Crystal; Space group; Case; Functional; Remark; Result
gas-phase reaction CH2C(OH)CHCO → CH2C(O)CHCO + H; -; -; a collision-limit estimate on r2SCAN-D4//PBE0-D3(BJ) with Lindemann falloff; not checked against measurements; log₁₀ k_ub (s⁻¹), upper bound at T = 300 °C and p(N₂) = 100 Pa -11.9
the gas-phase dissociative ionization e⁻ + CHClI → CClI⁺ + H + 2 e⁻; -; -; r2SCAN-D4//ωB97X-D3(BJ); not checked against measurements; E_th (thermochemical, 0 K) 12.21 eV
BaF → Ba + F (gas phase); -; -; r2SCAN-D4//ωB97X-D3(BJ); not checked against measurements; BDE at 0 K 6.36 eV
reaction Ru(EtCp)2* → Ru(cyclo[C(CHCH3)CHCHCHCH])(EtCp)* + H* on Ru(0001) precovered with 5.0 H per nm²; -; supercell area of 1.59 nm²; harmonic transition-state theory on RPBE//rev-vdW-DF2; "the search may have missed a lower arrangement of the layer; any barrier to entering the layer is left out; may be too fast, as any rise to the separated fragments isn't counted"; log10 of the reactive sticking coefficient at 300 °C, neglecting site blocking by the layer -16.3
hydrogen interstitial in a-Ga₂O₃; -; in charge state +1, bonded as H–O(Ga)2 with O–Ga distances 1.83, 1.94 Å, next O 1.54 Å from H; DFT-r2SCAN; "a learned potential made the glass; this method's wavenumbers just missed their lab check"; "harmonic ν(O-H) 2868 cm⁻¹; O–H distance 1.006 Å; H Bader charge 0.63 e"
dissociation of SiCl₃N(C(CH₃)(NCH₃))(CH₃)* into Me-amd* and SiCl₃* on Ni/Si-terminated NiSi(111); -; Me-amd: N,N'-dimethylacetamidinate; rev-vdW-DF2; "this method missed its lab check; only an estimate, as no saddle converged"; E_TS relative to the gas-phase reactant -0.55 eV
gas-phase reaction WF5(NEtMe) → WF5 + NEtMe; -; -; PBE0-D3(BJ); -; "initial-state W-N bond length for the ligand that is lost 1.917 Å; total Wiberg-Mayer bond order to the dissociating ligand 1.11; relaxed bond force constant k_relaxed for the bond that dissociates 440 N/m; Q_Bader(L), L = leaving ligand, reactant geometry -0.22 e; vertical electronic dissociation energy (unrelaxed fragments) 420 kJ mol⁻¹"
gas-phase dissociative ionization e⁻ + ScCl3(NCMe) → ScCl3⁺ + MeCN + 2 e⁻; -; NCMe: acetonitrile; PBE0-D3(BJ)//ωB97X-D3(BJ); not checked against measurements; E_th (thermochemical, 0 K) 12.11 eV
two-atom system of uncharged Cd and Tl in free space; -; screened-to-unscreened ratio of the internuclear potential, for the lowest state found; scalar-relativistic r2SCAN; not checked against measurements; "φ(r = 0.9 Å) 0.00832; φ(r = 1 Å) 0.00591; φ(r = 1.1 Å) 0.00424"
RuSb₃Zr₅; P6₃/mcm, hexagonal; geometry optimized at the r²SCAN level; LAK + Boltzmann transport with a constant mean free path; "the same calculation in r2SCAN missed its lab check; the mean Hall coefficient's sign depends on the scattering that is assumed"; "ordinary R_H at 295 K (H ∥ a, low-field limit, negative if electron-like) 3.78 ×10⁻¹⁰ m³/C; ordinary Hall coefficient R_0 in the low-field limit (T = 295 K, H ∥ c, negative for electrons) -3.39 ×10⁻¹⁰ m³/C; directional mean of the ordinary Hall coefficient for ω_cτ ≪ 1 at 295 K (R_H < 0 for electrons) 1.39 ×10⁻¹⁰ m³/C"
polar orthorhombic (Pca21) HfO2 with Al on 6.25% of the cation sites and Nb on 6.25% of the cation sites; -; stress-free, one quasi-random Hf28Al2Nb2O64 cell; r2SCAN+rVV10; not checked against measurements; "cell length a 5.235 Å; cell parameter b 4.979 Å; lattice constant c 5.021 Å"
H-terminated Si(001)-(2×1); -; "band of the Ge-H stretch of GeH bonded to two Si (one mode per cell) at the reacting site after the step H* + H* → H2(g) (with both atoms from the first of two neighbouring top atoms that aren't dimerised (SiH-H and GeH-H); each site atom also has an outer H), 2.4 nm² surface cell"; rev-vdW-DF2; "not checked against measurements; the product may have lower forms"; per-cell infrared absorption intensity for light polarized normal to the surface 23 km/mol